Simulation summary

## As1 Ga6 N5 in Cm, no. 8, neutral N vacancy (V_{N}) (site 4 of 5), 24 atoms per supercell
DFT (PBEsol) results
near-Fermi-level density of states (DOS, window half-width ≈ 0.4 eV): 0.162 states/eV per atom

## Ge3 Mg1 Sr1 in Cmcm, no. 63, (110) surface, 8.5 Å thick film
MGGAC results
near-Fermi-level density of states (DOS, window half-width ≈ 0.2 eV): 0.277 states/eV per atom

## IrB2 in Pmmn, (100) surface, 6.3 Å film
HSE06 hybrid DFT results
computed band gap: 0.00 eV

## Cu1 Pt1 Sb1 in Cmce, no. 64
r2SCAN+D3(BJ) results
near-Fermi-level density of states (DOS, window half-width ≈ 0.4 eV): 0.357 states/eV per atom

## Ge1 Hg1 S1 in P3m1, no. 156, (11-20) surface, 7.1 Å thick film
DFT-LDA results
electron affinity χ: 4.41 eV

## Pt1 S1 Se3 Ta1 in P3m1, no. 156, neutral Se vacancy (V_{Se}) (site 3 of 3), 24-atom host supercell, chemical potentials taken from the elemental phases
PET-MAD-S 1.6 (machine-learned potential) results
remark: doubtful: it includes the strain energy of another functional's geometry
E_f: 2.14 eV

## As1 Sn2 Te1 in R-3m, no. 166
DFT (PBEsol) results
average volume per atom: 26.8 Å³/atom

## Co1 Ga1 Ni2 Y4 in Pmm2, no. 25
WC results
remark: doubtful: it includes the strain energy of another functional's geometry
energy of mixing ΔE_mix (reference states: Y4Co3Ga and Y4Ni3Ga, both in space group Pmm2): 5.771 meV/atom

## S5 Sc5 Si1 in C2/m, no. 12, Hf-for-Sc substitution (Hf_{Sc}) (site 1 of 3), site fraction 1/20
r2SCAN meta-GGA results
near-Fermi-level density of states (DOS, window half-width ≈ 0.4 eV): 0.236 states/eV per atom

## CdI2-type silicon disulfide in P-3m1, no. 164
rVV10 results
single-crystal elastic constant C44: 9.61 GPa
Voigt-Reuss-Hill Poisson ratio ν_VRH: 0.234

## Al1 Ba1 Cu2 in R-3m, no. 166
DFT (PBEsol) results
unit cell dimension a: 4.276 angstrom
unit cell dimension c: 16.86 angstrom
theoretical density: 5.440 g/cc
average nearest-neighbor distance: 2.646 angstrom
min. internuclear distance: 2.488 angstrom

## ScOCl, Br substituting for Cl in a sheet, 1 in 8
rSCAN results
ionization energy: 8.28 eV